diamond-cubic germanium, indium–fluorine defect pair (In_Ge–F_i), at the measured lattice, charge 0, C1 but nearly Cs symmetry | r2SCAN (remark: the cell may be too small) | length of the F–Ge bond at the defect center in a supercell of 64 lattice sites with single-k-point sampling: 1.853 Å | total spin magnetic moment: 0 μB
wurtzite GaN [P63mc], Al on Ga's site next to Ca on Ga's site, charge 0, spin 1/2, about C1 symmetry, nucleus: Ca with 4 N at 2.20 to 2.26 Å, part of the defect, 2.26 Å from the atom with the most spin | DD-PBE0 on HSE06 geometries (remark: the isotropic part lacks core polarization) | isotropic hyperfine coupling constant a_iso of ⁴³Ca: -5.84 MHz | anisotropic ⁴³Ca hyperfine constant b (A∥ = a + 2b): -6.91 MHz
Aurivillius-phase strontium bismuth tantalate [Cmc21], lithium substitutional on strontium (Li_Sr) | DD-RSH-CAM (remark: a charge may not be stable; this method missed its lab check) | charge-state transition level (0/-) referenced to the VBM: 1.10 eV | charge-state transition level (0/-) under the CBM: 3.33 eV
reaction Ir(MeCp)(chd)* → Ir(MeCp)* + chd* on Ir(211) precovered with 1.6 (MeCp) per nm², 1.82 nm² cell, chd: 1,3-cyclohexadiene | optB88-vdW//rev-vdW-DF2 (remark: the same calculation in rev-vdW-DF2 missed its lab check on clean surfaces' barriers) | E_a,app (from the gas-phase reactant): -1.76 eV
amorphous oxide of Ga and Zn in the atomic ratio 1:2, Ga atom (bonded to 5 O; 3.73 Å from the defect) at interstitial H (charge -1; as H on metal; nearest metals Zn at 1.6 Å, Ga at 2.9 Å, Zn at 3.0 Å, Zn at 3.2 Å and Ga at 3.4 Å) | HSE06 on r²SCAN geometries (remark: such values missed their lab check; a learned potential made the glass; usually not the lowest form at this charge) | ⁷¹Ga quadrupole coupling C_Q (eQV_zz/h): 20.9 MHz
zinc-blende gallium arsenide, beryllium–oxygen defect pair (Be_Ga–O_As), charge -1, spin 1/2, about Cs symmetry, nucleus: Ga with 4 As at 2.44 to 2.46 Å, 4.06 Å from the atom with the most spin | PBEsol on HSE06 geometries (remark: this charge is never the stable one; the isotropic part lacks core polarization) | ⁶⁹Ga isotropic hyperfine coupling: 97.7 MHz | dipolar hyperfine coupling T(⁶⁹Ga) (A∥ = A_iso + 2T): 5.32 MHz
bare Ti(0001), surface Ti atom (bonded to H and 9 Ti, and to O of the adsorbate; 0.1 Å above the adsorbate-free surface's top heavy atom; one of 2 alike) beside reacted EtOH (split into C2H5O (on Ti) and H (on Ti)), coverage 0.84 per nm² | RPBE ΔSCF on r²SCAN+rVV10 geometries (remark: its lab check passed, but had no case like this; other products may be lower) | Ti 2p3/2 BE (vs. E_F, one-point calibration to experiment): 453.92 eV | Ti 2p3/2 binding energy shift relative to the substrate peak: 0.18 eV
the aqueous conversion of [Hf(C2O4)2(OH)(H2O)2]⁻ (pentagonal bipyramidal, singlet, ligand bound by 4 carboxyl O) to [Hf(C2O4)2(OH)(H2O)3]⁻ (dodecahedral, singlet, ligand bound by 4 carboxyl O), balanced by liquid water; ligand, in any protonation state: oxalate | ωB97M-V/SMD//B3LYP-D4 with no outer waters (remark: not checked against measurements) | standard free energy change ΔG° at 25 °C: 22.8 kJ mol⁻¹
β-Si3N4(0001) with 6.0 NH2 and 6.0 NH per nm², band of the bend of NH bonded to two Si (one mode per cell) at the reacting site after the step N-HfCl(NH2)2* + NH3 → N-Hf(NH2)3* + HCl (earlier: HfCl4 binds at N-H and loses Cl as HCl, then NH3 replaces the grafted group's Cl with NH2, releasing HCl (twice)), 1.5 nm² cell | PBEsol (remark: not checked against measurements; the product may have lower forms) | per-cell infrared absorption intensity for light polarized normal to the surface: 0.0 km/mol
clean, distorted cubic TaN(100) surface, O atom (bonded to C, and to Ta of the surface; one of 2 alike) of intact adsorbed CO2, coverage 0.65 per nm² | RPBE ΔSCF on r²SCAN+rVV10 geometries (remark: its lab check passed, but had no case like this; the thin slab distorts; the surface is metastable, as it has a lower form; the slab is probably too thin, so it may be 0.4 eV off; a bond of the surface opens) | O 1s BE (vs. E_F, one-point calibration to experiment): 531.13 eV
gaseous GeCl3(OCH2CF3), name: trichloro(2,2,2-trifluoroethoxy)germane | binary-encounter-Bethe (BEB) theory on G0W0 levels//ωB97X-D3(BJ) (remark: not checked against measurements) | total cross section for ionization by electron impact at 100 eV: 20.5 Å² | total cross section for ionization by electron impact at 200 eV: 17.0 Å² | total cross section for ionization by electron impact at 500 eV: 10.4 Å² | total cross section for ionization by electron impact at 1000 eV: 6.40 Å²
MoC [P-6m2], Cr on Mo's site, rich limits set by the pure elements or spontaneous vacancies, ignoring other compounds | r2SCAN (remark: not checked against measurements) | heat of solution of bulk chromium at the Mo-rich limit: 1.00 eV | heat of solution of bulk chromium at the C-rich limit: 0.57 eV